{"formula": "Ba14SrMg", "sg": "Amm2", "xc": "r2SCAN", "formation enthalpy [eV per atom]": -0.01}
{"formula": "Ba(NH2)2 (barium amide)", "sg": "I41/amd", "xc": "r2SCAN", "C11 [GPa]": 59.8, "C12 [GPa]": 6.1, "C13 [GPa]": 7.6, "C33 [GPa]": 25.5, "C44 [GPa]": 0.5, "C66 [GPa]": 0.4}
{"formula": "Ba2NpTaO6", "sg": "C2/m", "xc": "r2SCAN+U", "electron occupation of the 5p subshell per barium atom": 5.9, "barycentre of the filled part of the Ba 5p band referenced to the valence band edge E_v [eV]": -13.79, "electron occupation of the 6d subshell per neptunium atom": 1.3, "barycentre of the filled part of the Np 6d band referenced to the valence band edge E_v [eV]": -5.26, "electron occupation of the 5f subshell per neptunium atom": 4.2, "barycentre of the filled part of the Np 5f band referenced to the valence band edge E_v [eV]": -0.47}
{"formula": "LaZn2Ga5", "sg": "Immm", "xc": "r2SCAN", "modulus of the zinc nuclear quadrupole coupling e²Qq/h [MHz]": 5.86, "highest pure quadrupole resonance frequency of zinc [MHz]": 1.72}
{"formula": "EuHg", "sg": "Pm-3m", "xc": "r2SCAN+U", "mean Eu spin magnetic moment including the spin polarization it induces [μB]": 7.3}
{"formula": "Sr2Rh4Ga3Sn", "sg": "P-4m2", "xc": "r2SCAN", "average Bader charge of Sr [e]": 1.40, "average Bader charge of Rh [e]": -0.96, "average Bader charge of Ga [e]": 0.22, "average Bader charge of Sn [e]": 0.36}
{"formula": "CeIrSi2", "sg": "Cmcm", "xc": "r2SCAN", "maximum integrated spin magnetization within an atomic sphere [μB]": 0.67}
{"formula": "MnIr2Te6", "sg": "C2/m", "xc": "r2SCAN", "V_zz(Mn) [×10²¹ V/m²]": -0.78, "EFG asymmetry parameter η at the Mn site": 0.34, "modulus of the manganese nuclear quadrupole coupling e²Qq/h [MHz]": 6.20, "highest pure quadrupole resonance frequency of manganese [MHz]": 1.82}
{"formula": "Bi4As2S3", "sg": "P-3m1", "xc": "r2SCAN+SOC", "r²SCAN bandgap including SOC [eV]": 0.00}
{"formula": "TaAl5", "sg": "P6322", "xc": "r2SCAN", "electron occupation of the 5d subshell per tantalum atom": 4.5, "occupied Ta 5d band center relative to the Fermi level [eV]": -1.69, "electron occupation of the 3p subshell per aluminum atom": 2.1, "occupied Al 3p band center relative to the Fermi level [eV]": -3.84}
{"formula": "InSb", "sg": "P42/mnm", "xc": "r2SCAN+rVV10", "formation enthalpy [eV per atom]": -0.12, "measured": "InSb (zincblende, F-43m): formation enthalpy -29.3 kJ/mol (298 K)"}
{"formula": "alpha-BaHf(PO4)2", "xc": "r2SCAN", "average Bader charge of Ba [e]": 1.73, "average Bader charge of Hf [e]": 2.84, "average Bader charge of P [e]": 3.89, "average Bader charge of O [e]": -1.54}
{"formula": "NiPd3Se8", "sg": "C2/m", "xc": "HSE06", "calculated E_g [eV]": 0.00}
{"formula": "Hf2Si (dihafnium silicide)", "sg": "P63/mmc", "xc": "r2SCAN", "NN Hf–Si separation [Å]": 2.73, "Hf–Hf nearest-neighbor distance [Å]": 2.83}
{"formula": "Nb3Cr2Ru", "sg": "P4/mmm", "xc": "r2SCAN", "NN Nb–Cr separation [Å]": 2.66, "NN Nb–Ru separation [Å]": 2.74}
{"formula": "Sr2FeSbO6", "sg": "Fm-3m", "xc": "r2SCAN+U", "maximum integrated spin magnetization within an atomic sphere [μB]": 4.00}